[an optimally tuned hybrid (PBE-based, with a spin-orbit correction)] Bi2SiO5 in Cmc21: calculated lowest direct band gap minus fundamental band gap from the optimally tuned hybrid = 0.06 eV
[an optimally tuned hybrid (PBE-based, with a spin-orbit correction)] PbCu₂O₂ in C2/c: calculated lowest direct band gap minus fundamental band gap from the optimally tuned hybrid = 0.15 eV
[an optimally tuned hybrid (PBE-based, with a spin-orbit correction)] BaAg₂GeS₄ in I4̄2m: calculated lowest direct band gap minus fundamental band gap from the optimally tuned hybrid = 0.50 eV
[an optimally tuned hybrid (PBE-based, with a spin-orbit correction)] Zn2In2O5 in R3m: calculated lowest direct band gap minus fundamental band gap from the optimally tuned hybrid = 0.00 eV
[an optimally tuned hybrid (PBE-based, with a spin-orbit correction)] Ba3Ge2S7 in P21/c: calculated lowest direct band gap minus fundamental band gap from the optimally tuned hybrid = 0.14 eV
[an optimally tuned hybrid (PBE-based, with a spin-orbit correction)] Mg2Te3O8 in C2/c: calculated lowest direct band gap minus fundamental band gap from the optimally tuned hybrid = 0.07 eV
[an optimally tuned hybrid (PBE-based, with a spin-orbit correction)] CuAu-ordered AgInS₂: calculated lowest direct band gap minus fundamental band gap from the optimally tuned hybrid = 0.00 eV
[an optimally tuned hybrid (PBE-based, with a spin-orbit correction)] NaGaTe₂ in I4/mcm: calculated lowest direct band gap minus fundamental band gap from the optimally tuned hybrid = 0.30 eV